DFT results

At the HSE level, a (110)-oriented film of V2Mo (around 11 angstroms thick, outermost vanadium swapped out for germanium) shows a workfunction of 4.21 eV.
According to r2SCAN+SOC, NbWMoSe6 [Cm] has a density of states N(E) averaged over approximately EF ± 0.4 eV of 0.346 states/eV per atom.
At the GGA-PBEsol level, a Cu dopant on a Si site (Cu_{Si}) in epsilon-FeSi (1-in-16 replacement) (remark: doubtful: the moment doesn't fit the electron count, so bands are partly filled on this k-mesh) shows a theoretical energy separation between the highest filled and lowest empty states of 0.000 eV.
At the r²SCAN level, the (110) surface of Ca5Ga [P4/mmm] (10.6 Å film) (remark: doubtful: it includes the strain energy of another functional's geometry) shows a surface energy σ of 0.54 J m-2.
At the HSE level, the (10-10) surface of Al5Si [P-62m] (8.4 Å film) shows a density of states N(E) averaged over approximately EF ± 0.2 eV of 0.374 states/eV per atom.
According to LDA+U+SOC, the (0001) facet of Li2NiO2 [P-3m1] (14.8 Å thin film) has a largest single-site spin moment (m_max) of 1.678 μ_B and a maximum absolute local orbital moment of 0.216 μ_B.
At the HSE level, Se substituting for As in IrAsTe [P213] (1 in 8) (remark: doubtful: it includes the strain energy of another functional's geometry) shows a ΔE_sub of 1.17 eV.
At the HSE level, Cd substituting for Mg in Mg3Ir2CuIn3 [P-62m] (1 in 9) shows a ΔE_sub of 0.70 eV.